Calculated properties

When TiZrC (Pmmn, orthorhombic) is calculated with DFT (r2SCAN), the plasma frequency ωp is 2.94 eV, the √⟨v_F²⟩ is 3.61 ×10⁵ m/s, the product of resistivity and mean free path is 21.7 ×10⁻¹⁶ Ω m², the smallest principal plasma frequency is 1.78 eV, the ħω_p (max) is 3.65 eV and the product of resistivity and electron mean free path along the most favourable axis is 15.1 ×10⁻¹⁶ Ω m². When AlCa2 (I4/mmm, tetragonal) is calculated with DFT (r2SCAN), the plasma frequency ωp is 3.72 eV, the √⟨v_F²⟩ is 6.57 ×10⁵ m/s, the product of resistivity and mean free path is 24.6 ×10⁻¹⁶ Ω m², the smallest principal plasma frequency is 2.71 eV, the ħω_p (max) is 4.14 eV and the product of resistivity and electron mean free path along the most favourable axis is 20.5 ×10⁻¹⁶ Ω m². When Al3Fe2Mn (Pmmm, orthorhombic) is calculated with DFT (r2SCAN), the plasma frequency ωp is 2.77 eV, the √⟨v_F²⟩ is 3.17 ×10⁵ m/s, the product of resistivity and mean free path is 22.5 ×10⁻¹⁶ Ω m², the smallest principal plasma frequency is 2.60 eV, the ħω_p (max) is 3.03 eV and the product of resistivity and electron mean free path along the most favourable axis is 19.6 ×10⁻¹⁶ Ω m². When Sc2N (R-3m) is calculated with DFT (r2SCAN), the plasma frequency ωp is 2.99 eV, the √⟨v_F²⟩ is 3.17 ×10⁵ m/s, the product of resistivity and mean free path is 18.1 ×10⁻¹⁶ Ω m², the smallest principal plasma frequency is 0.99 eV, the ħω_p (max) is 3.60 eV and the product of resistivity and electron mean free path along the most favourable axis is 12.6 ×10⁻¹⁶ Ω m². We ran DFT (r2SCAN) on Sr8MgAl2 (Immm) and found that its plasma frequency ωp is 1.72 eV, its √⟨v_F²⟩ is 3.28 ×10⁵ m/s, its product of resistivity and mean free path is 57.5 ×10⁻¹⁶ Ω m², its smallest principal plasma frequency is 1.55 eV, its ħω_p (max) is 1.82 eV and its product of resistivity and electron mean free path along the most favourable axis is 54.8 ×10⁻¹⁶ Ω m². We ran DFT (r2SCAN) on Zn2MgSr4 (R-3m, rhombohedral) and found that its plasma frequency ωp is 1.74 eV, its √⟨v_F²⟩ is 2.58 ×10⁵ m/s, its product of resistivity and mean free path is 47.2 ×10⁻¹⁶ Ω m², its smallest principal plasma frequency is 1.65 eV, its ħω_p (max) is 1.90 eV and its product of resistivity and electron mean free path along the most favourable axis is 42.3 ×10⁻¹⁶ Ω m². When LaY2Al (Immm) is calculated with DFT (r2SCAN), the plasma frequency ωp is 2.64 eV, the √⟨v_F²⟩ is 2.81 ×10⁵ m/s, the product of resistivity and mean free path is 21.4 ×10⁻¹⁶ Ω m², the smallest principal plasma frequency is 2.21 eV, the ħω_p (max) is 3.33 eV and the product of resistivity and electron mean free path along the most favourable axis is 14.6 ×10⁻¹⁶ Ω m². When Y4C2Bi (Cmcm) is calculated with DFT (r2SCAN), the plasma frequency ωp is 1.39 eV, the √⟨v_F²⟩ is 2.94 ×10⁵ m/s, the product of resistivity and mean free path is 91.6 ×10⁻¹⁶ Ω m², the smallest principal plasma frequency is 0.60 eV, the ħω_p (max) is 2.25 eV and the product of resistivity and electron mean free path along the most favourable axis is 40.5 ×10⁻¹⁶ Ω m². When CuBa3 (Cmcm, orthorhombic) is calculated with r²SCAN+rVV10, the plasma frequency ωp is 1.29 eV, the √⟨v_F²⟩ is 2.38 ×10⁵ m/s, the product of resistivity and mean free path is 75.3 ×10⁻¹⁶ Ω m², the smallest principal plasma frequency is 1.09 eV, the ħω_p (max) is 1.51 eV and the product of resistivity and electron mean free path along the most favourable axis is 62.6 ×10⁻¹⁶ Ω m². When Sr4S3 (R-3m) is calculated with r²SCAN+rVV10, the plasma frequency ωp is 1.33 eV, the √⟨v_F²⟩ is 3.35 ×10⁵ m/s, the product of resistivity and mean free path is 102 ×10⁻¹⁶ Ω m², the smallest principal plasma frequency is 0.70 eV, the ħω_p (max) is 1.55 eV and the product of resistivity and electron mean free path along the most favourable axis is 79.0 ×10⁻¹⁶ Ω m². When BaSr2Mg2 (Cmcm) is calculated with DFT (r2SCAN), the plasma frequency ωp is 2.26 eV, the √⟨v_F²⟩ is 3.79 ×10⁵ m/s, the product of resistivity and mean free path is 40.6 ×10⁻¹⁶ Ω m², the smallest principal plasma frequency is 1.01 eV, the ħω_p (max) is 3.30 eV and the product of resistivity and electron mean free path along the most favourable axis is 21.3 ×10⁻¹⁶ Ω m². When IrFeNbMg (F-43m, cubic) is calculated with DFT (r2SCAN), the plasma frequency ωp is 2.36 eV, the √⟨v_F²⟩ is 2.67 ×10⁵ m/s and the product of resistivity and mean free path is 27.0 ×10⁻¹⁶ Ω m².